DFT results

When a layer of adsorbed CH3 on aluminum-terminated RuAl (100) (1.07 nm² surface supercell) is calculated with rev-vdW-DF2 (remark: not checked against measurements; at best metastable in rev-vdW-DF2; a forced packing, past saturation), the E_ads per adsorbate at 13.0 nm⁻² (average, negative = bound) is -1.10 eV.
When a Cl atom (in Cl3Hf; bonded to Hf, and to Mo of the surface) of reacted HfCl4 (split into Cl3Hf (on Mo and O) and Cl (on Mo)) on Mo(110)-(2×1) with 0.5 ML of O in threefold hollow sites (adsorbed at a surface density of 0.89 × 10¹⁴ per cm²) is calculated with r2SCAN+rVV10 (remark: other products may be lower), the Cl-Hf bond distance is 2.46 Å, the interatomic distance of the Cl-Mo bond (adsorbate to substrate) is 2.64 Å and the z − z(top heavy atom of the adsorbate-free surface) is 1.4 Å.